Simulation summary

Ge7SiC4 (space group P3m1)
functional: HSE12
calculated band gap: 0.00 eV

eta-TiNi3
functional: DFT-LDA
density of states within about 0.4 eV of the Fermi level: 0.300 states/eV per atom

strontium metasilicate (space group Pm-3m), -1% biaxial strain in the (001) plane
functional: DFT (PBEsol)
energy relative to the unstrained cell: 2.485 meV/atom
mean in-plane stress, positive in tension: -3.799 GPa

Y2NiPdSi (space group Imm2)
functional: LDA (VWN)
density of states within about 0.2 eV of the Fermi level: 0.744 states/eV per atom

VCu3 (space group P63/mmc)
functional: revTPSS
magnetic moment: 0.00 μB/atom

Sn3SSeTe (space group Cm)
functional: MACE-MPA-0 (machine-learned potential)
volume: 28.6 Å³/atom

SbGaN2 (space group P3m1), at 3 GPa
functional: HSE06 hybrid DFT
calculated smallest direct gap: 0.901 eV

PbBeZn2Te4 (space group P3m1)
functional: HLE17
electron effective mass: 0.95 m_e

MgHg2Be2Te5 (space group R3m)
functional: MS-PBEl
calculated smallest direct gap: 0.681 eV

C26H20N2O4Se4 (space group C2/c)
functional: DD-PBE0
calculated smallest direct gap: 2.333 eV

MgGeBi2 (space group P4/mmm)
functional: r2SCAN meta-GGA
formation energy: 0.21 eV/atom

Ge5SnS5Se (space group P3m1)
functional: DFT (PBEsol)
volume: 20.3 Å³/atom

NaAuSe (space group Cmme)
functional: r2SCAN meta-GGA
hole mass (harmonic mean over directions): 0.922 m_e
shear modulus (Hill average): 6.50 GPa
Young's modulus (Hill average): 17.98 GPa
Poisson's ratio (Hill average): 0.384
longitudinal speed of sound in a polycrystal: 2.344 km/s

tin(II) oxide (space group Cmce), at 6 GPa
functional: rev-vdW-DF2
electron effective mass: 0.22 m_e

Au6NiBi (space group P4/mmm)
functional: HSE06 hybrid DFT
density of states within about 0.2 eV of the Fermi level: 0.277 states/eV per atom
shear modulus (Hill average): 14.64 GPa
Young's modulus (Hill average): 42.25 GPa
elastic constant C11: 137.9 GPa
elastic constant C12: 115.1 GPa
elastic constant C13: 115.5 GPa

chalcopyrite AgGaS2 (space group I-42d)
functional: mBEEF
hole mass (harmonic mean over directions): 0.630 m_e
median energy of the optical transitions: 6.271 eV